Simulation summary

transition state of the gas-phase protolysis Al(N(CH3)2)3 + CH3SH → Al(N(CH3)2)2(CH3S) + HN(CH3)2, singlet path; ωB97X-D3(BJ); r(Al–N) for the bond being broken: 1.88 Å; bond order (Mayer) of the Al–N bond undergoing cleavage: 0.83; r(H–S) for the bond being broken: 1.49 Å; bond order (Mayer) of the H–S bond undergoing cleavage: 0.68; bond-forming Al···S distance: 2.47 Å; Mayer bond order of the incipient Al···S bond: 0.60
surface reaction WO₂(a) → WO(a) + O(a) on the Si termination of tetragonal WSi₂(112) in the presence of 12.1 preadsorbed O atoms per nm², 1.24 nm² cell; harmonic transition-state theory on rev-vdW-DF2 (remark: this method missed its lab check on clean surfaces' barriers; the surface itself rearranges; the layer rearranges into a higher form than its reference, and a lower one may exist; an adsorbed state may be short-lived; may include a further rebuilding of the surface; no saddle, and the path may rise further); log₁₀ of the forward rate constant k_f (s⁻¹) at 200 °C: -9.8; log₁₀ of the forward rate constant k_f (s⁻¹) at 300 °C: -5.9; log₁₀ of the forward rate constant k_f (s⁻¹) at 400 °C: -3.2